{"compound": "Zr6AlSiC4", "space_group": "P-6m2", "method": "GGA-PBEsol", "formation energy [eV/atom]": -0.86}
{"compound": "Ni2AsBr", "space_group": "P-6m2", "method": "GGA-PBEsol", "volume [Å³/atom]": 15.8}
{"compound": "W4S5Se3", "space_group": "Pm", "system": "Pm order with 25% unlike pairs", "method": "PBE+D3(BJ)", "formation energy [eV/atom]": -0.79}
{"compound": "IrNiSi2", "space_group": "Pmn21", "method": "r²SCAN", "longest distance from Ir to its first shell of neighbours [Å]": 2.896}